Computed values

- an α-In2Se3-type monolayer of Ga2Se3, at +4% biaxial strain, in a form with both metals fourfold, on the polar form's lattice: DFT (LDA) (remark: not checked against measurements) total energy referenced to the polar state 34.04 meV per 5-atom cell
- an α-In2Se3-type monolayer of AlGaSe3 (Se-Al-Se-Ga-Se from the bottom), the polar form is the one with its fourfold metal below, in a form with sixfold metals and the middle anion centred (AbCaB), on its own relaxed lattice: DFT-PBEsol (remark: not checked against measurements) total energy referenced to the polar state -8.62 meV per 5-atom cell
- α-In2Se3-type In2SSe2 QL, atomic order Se-In-S-In-Se (bottom first), in a form with sixfold metals and the middle anion off-centre, on the polar form's lattice: r2SCAN+rVV10 (remark: not checked against measurements) total energy referenced to the polar state 51.67 meV per 5-atom cell